First-principles data

According to ωB97M-V/SMD//B3LYP-D4, the aqueous cleavage of the Si-N bond of Si(OH)3-NH2 (a cluster model of silicon nitride) by OH⁻ (3 further explicit waters, etchant at 1 mol/L, associative path) (remark: this method missed its lab check) has a ΔE_elec of the adduct intermediate Int3 vs. separated reactants of -82.0 kJ mol⁻¹, an electronic energy of TS4 (Si–N bond cleavage) relative to the separated reactants of -74.1 kJ mol⁻¹ and an electronic energy change from the isolated reactants to the product complex of -119.0 kJ mol⁻¹.
According to ωB97M-V/SMD//B3LYP-D4, the breaking of the Zr-O bond in a cluster model of ZrO2, ZrF3-OZr(OH)3, on reaction with HF2⁻ in the aqueous phase (3 added explicit waters, c(etchant) = 1 mol/L, via initial addition of the new group to the metal) (remark: this method missed its lab check; includes the metal's uptake of water; the metal may hold too few waters; forms with a further bridge, which can be much lower, were left out) has an electronic energy of the third intermediate relative to the separated reactants (with the bond whole and a new group other than water on the metal) of -266.6 kJ/mol, an electronic energy of TS4 (Zr–O bond cleavage) relative to the separated reactants of -215.9 kJ mol⁻¹ and an electronic energy change from the isolated reactants to the product complex of -244.5 kJ mol⁻¹.